DFT results

formula	symmetry	system	method	remark	⁹¹Zr isotropic hyperfine coupling constant [MHz]
monoclinic zirconium dioxide	-	F incorporated on the O sublattice next to La incorporated on the Zr sublattice, charge +1, spin 1/2, on the O site with 3 Zr at a mean 2.09 Å, about C1 symmetry, nucleus: Zr with 7 O at 2.02 to 2.37 Å, 2.12 Å from the atom with the most spin	r²SCAN on HSE06 geometries	a lower, rearranged state exists; the isotropic part is numerically unsure by about 3 MHz; the isotropic part lacks core polarization; in a test radical the isotropic part was over 25% off the all-electron value	11.9
HZO	No. 7	Al incorporated on the Zr sublattice next to Ta incorporated on the Hf sublattice, polar orthorhombic phase, Hf and Zr in alternate (001) planes, charge +1, spin 1/2, about C1 symmetry, nucleus: Zr with 7 O at 2.04 to 2.48 Å, 2.48 Å from the atom with the most spin	r²SCAN on HSE06 geometries	hardly checked against measurements for such a metal; a lower, rearranged state exists; the isotropic part is numerically unsure by about 3 MHz; the isotropic part lacks core polarization; in a test radical the isotropic part was over 25% off the all-electron value	5.68
ZrSiO4	I41/amd	N on O's site next to a vacancy of O, charge 0, spin 1/2, about Cs symmetry, nucleus: Zr with 6 O at 2.07 to 2.27 Å and 1 N at 2.12 Å, 3.06 Å from the atom with the most spin	PBEsol on HSE06 geometries	this charge is never the stable one; the isotropic part is numerically unsure by about 3 MHz; the isotropic part lacks core polarization	9.30